| compound | symmetry | functional | remark | result | measured |
|---|---|---|---|---|---|
| SnInO3 | P-31m, #162 | SCAN | doubtful: it includes the strain energy of another functional's geometry | ΔH_f -1.61 eV per atom | - |
| zinc-blende Si0.5Ge0.5 | - | TPSSh | - | calculated energy band gap 1.06 eV | Si0.5Ge0.5 (alloy, amorphous): optical gap 1.45 eV (film, hydrogenated a-Si,Ge:H, about 50 at.% Ge, glow discharge, Tauc plot) |
| AlSc3N | P63/mmc, #194 | r²SCAN+rVV10 | - | V/N 17.6 Å3/atom | - |
| BSb | P63mc, #186 | optB88-vdW | - | V/N 18.7 Å3/atom | - |